Simulation summary

## Sn2As2Te5 (P-3m1), +2% biaxial strain in the (0001) plane
rVV10 results
lowest q = 0 optical phonon frequency ν_opt (minus sign if imaginary): -56.39 1/cm

## CdHgMg5S7 (R3m)
DFT-PBEsol results
lowest q = 0 optical phonon frequency ν_opt (minus sign if imaginary): 20.95 1/cm